formula  symmetry  system  functional  remark  result
HCO(ads) → CH(ads) + O(ads) on Si-terminated tetragonal WSi$_2$(112)  -  -  harmonic transition-state theory on RPBE//rev-vdW-DF2  the surface itself rearranges  common logarithm of the rate constant of the back reaction in s⁻¹ per site, at 300 °C and unit coverages -4.6
non-crystalline In–Ga–Zn oxide with [In]:[Ga]:[Zn] = 5:1:3  -  In atom (bonded to 5 O at 2.12 to 2.22 Å), defect-free, quenched sample 4  DFT (r2SCAN)  such values missed their lab check, which had only other elements; a learned potential made the glass  nuclear quadrupole interaction constant C_Q(¹¹⁵In) -185 MHz; EFG tensor asymmetry 0.24
β-Si3N4(0001) with 6.0 NH2 and 6.0 NH per nm²  -  band of the scissor of NH2 bonded to Si (5 modes per cell) at the reacting site before the step N-H* + Hf(NMe2)4 → N-Hf(NMe2)3* + HNMe2, 1.5 nm² cell  r2SCAN+rVV10  such values missed their lab check in r2SCAN+rVV10  ω$_{harm}$ (intensity-weighted mean) 1531 1/cm; harmonic wavenumber ν̃ of the deuterated analogue (D instead of H) 1147 1/cm
monoclinic ZrO2  P21/c  Al on Zr's site next to a vacancy of O, in its lowest form at each charge  DD-r2SCAN  the supercell may bias an open shell's anisotropy; a doubtful electronic state; not checked against measurements  lowest principal value of the force dipole tensor at defect charge q = 0 (positive when it dilates the crystal) -11.3 eV; second-largest principal component of the elastic dipole tensor for charge state 0 (positive if the defect expands the lattice) -5.4 eV; largest principal value of the elastic dipole tensor in charge state 0 (positive for lattice expansion) 1.1 eV
anatase titanium(IV) oxide  -  titanium vacancy (V$_{\mathrm{Ti}}$), charge 0, spin 1, about C1 symmetry, nucleus: O with 1 O at 1.21 Å, part of the defect and with the most spin  r2SCAN on HSE06 geometries  the state is in doubt  nuclear quadrupole coupling constant of ¹⁷O -8.90 MHz; Voronoi atomic spin population ρ 1.002 electrons
CCHCCHCO* → CHCCHC* + CO* on Ir(111)  -  -  r2SCAN+rVV10//rev-vdW-DF2  not checked against measurements  reaction energy relative to isolated adsorbed species, without coadsorbate interactions -0.83 eV
the aqueous conversion of [Ga(C3H4N2)(OH)(H2O)4]²⁺ (octahedral, singlet, ligand bound by 1 ring N, protonated at ring N) to [Ga(C3H4N2)(OH)(H2O)3]²⁺ (trigonal bipyramidal, singlet, ligand bound by 1 ring N, protonated at ring N)  -  balanced by liquid water; ligand, in any protonation state: pyrazole  ωB97M-V/SMD//B3LYP-D4 with no outer waters  not checked against measurements  ΔG⦵ at 25 °C 20.4 kJ/mol
non-crystalline In–Ga–Zn oxide with [In]:[Ga]:[Zn] = 2:1:1  -  O atom (bonded to 2 In, 1 Ga and 1 Zn at 1.94 to 2.32 Å), defect-free, quenched sample 1  LAK on r2SCAN geometries  such values missed their lab check; a learned potential made the glass  NQCC C_Q for ¹⁷O 2.17 MHz
surface reaction between Zn(C$_2$H$_5$)$_2$* and MoF$_5$* giving Zn(C$_2$H$_5$)$_2$F* and MoF$_4$* on molybdenum (110)  -  -  r2SCAN+rVV10//rev-vdW-DF2  this method puts whole depositions too far uphill; a bond is so stretched that an adsorbate may be little more than its pieces  reaction energy relative to isolated adsorbed species, without coadsorbate interactions -0.39 eV
the reaction Co(EtCp)2(g) + 2 SiH4(g) → CoSi2(s) + 2 cyclo[C(CHCH3)CHCHCHCH](g) + 5 H2(g)  -  -  r2SCAN+rVV10//rev-vdW-DF2  this method missed its lab check, putting depositions too far uphill  reaction energy (electronic) 0.75 eV; ΔG$_{rxn}$ (200 °C, each gas at 1 bar) -2.03 eV; ΔG$_{rxn}$ (300 °C, each gas at 1 bar) -2.52 eV; ΔG$_{rxn}$ (400 °C, each gas at 1 bar) -3.03 eV
Hf(NEt2)4 adsorbed on TiN(111), with a full layer of O in the places of the next N, and H on one O in three  -  coverage 0.62 per nm², intact  r2SCAN+rVV10  not checked against measurements; an idealized termination; at best metastable, as a reacted form is lower in r2SCAN+rVV10  electronic adsorption energy ΔE$_{ads}$, exothermic negative -1.46 eV
the gas-phase reaction Ti(N(CH3)2)4 + Si(OH)(NH2)3 → Ti(OSi(NH2)3)(N(CH3)2)3 + HN(CH3)2  -  second reactant: a molecular model of a silanol on nitride; surface modeled: silicon nitride  ωB97X-D3(BJ)  -  ΔS‡(298 K, 1 bar) relative to separated reactants on the singlet surface -217.1 J/(mol K); ZPE(TS) − ΣZPE(isolated reactants) for the singlet path 2.0 kJ/mol